| crystal | symmetry | functional | modulus of rigidity [GPa] | tensile modulus [GPa] |
|---|---|---|---|---|
| HfS3 | P21/m | r²SCAN+rVV10 | 28 | 70 |
| Ge3Te2Se | P-3m1 | r²SCAN+rVV10 | 49 | 114 |
| NbVCo | Amm2 | r²SCAN | 72 | 193 |
| PrY7Pd40Sn8 | I4/mmm | r²SCAN | 47 | 127 |
| Ga8Sb7N | F-43m | r²SCAN+rVV10 | 24 | 64 |
| orthorhombic perovskite HoGaO3 | - | PBEsol | 89 | 233 |
| Sr3Ni2In3 | C2/m | r²SCAN | 20 | 52 |
| Ce6TaO12 | R-3 | r²SCAN | 63 | 165 |
| VFe2B4 | Immm | PBEsol | 206 | 507 |
| FeSi-type RuGe | - | r²SCAN+rVV10 | 93 | 242 |
| Pt3Au2 | R-3m | r²SCAN | 42 | 120 |
| Fe(C2H2N9)2·4H2O | P21/c | r²SCAN+rVV10 | 16 | 42 |
| OsMo7S16 | Amm2 | r²SCAN+rVV10 | 36 | 89 |
| BaZnBi2 | I4/mmm | PBEsol | 21 | 53 |
| La2SnO5 | Pnma | r²SCAN | 52 | 138 |
| NbP | I41md | r²SCAN | 117 | 292 |